Simulation summary

DFT-r2SCAN run on amorphous Ga-Zn oxide (Ga:Zn = 2:1), Zn atom (bonded to 4 O; 3.01 Å from the defect) at an O vacancy holding one H (charge -1; as H on metal; the missing O was bonded to 3 Ga; nearest metals Ga at 1.5 Å, Ga at 1.7 Å, Ga at 2.1 Å, Zn at 3.6 Å and Ga at 3.6 Å) (remark: such values missed their lab check; a learned potential made the glass; metals trap two of the electrons) finished: ⁶⁷Zn quadrupolar coupling constant C_Q = 17.2 MHz, EFG asymmetry parameter η = 0.89
DFT-HSE06 run on an O vacancy near the interface of Al2O3 on In-terminated InAs(001), 3.2 Å into the amorphous Al2O3 from interface 2, the lower cation-terminated (001) face of InAs against Al2O3, at a site bonded to 3 Al (remark: one site in one model; one charge is only metastable; includes a wider rearrangement of the stack; a nearby site is lower; a lower state of another sort isn't counted; a lower structure may be missing; this method missed its lab check) finished: (+2/0) charge transition level above the VBM of amorphous Al2O3 = 4.02 eV, conduction band minimum of amorphous Al2O3 minus the (+2/0) charge transition level = 1.41 eV
r2SCAN ΔSCF on r2SCAN+rVV10 geometries run on H-terminated Si(100)-(2×1) (one H per dimer atom), C atom (in C3H8N; bonded to 3 H and N) of the adsorbed product of the step Si-H* + Hf(NEtMe)4 → Si-NEtMe* + HfH(NEtMe)3, coverage 0.85 per nm² (remark: not checked against measurements; the product may have lower forms) finished: carbon 1s core-electron binding-energy shift relative to C bonded to 3 H and N in gaseous Hf(NEtMe)4, averaged over 4 such atoms = -0.57 eV, initial-state effect on the C 1s CLBE shift, referenced to C bonded to 3 H and N in Hf(NEtMe)4 vapor, mean over 4 such atoms = 0.58 eV, screening contribution to the C 1s CLS relative to gas-phase TEMAHf (C bonded to 3 H and N, averaged over 4 such atoms) = -1.15 eV
DFT (LDA) run on polar Pca2₁ phase of HfO2 with 12.5 cat.% Al and 6.25 cat.% Mo, stress-free, one quasi-random Hf26Al4Mo2O64 cell (remark: not checked against measurements) finished: a lattice parameter = 5.171 Å, b lattice parameter = 4.922 Å, c = 4.960 Å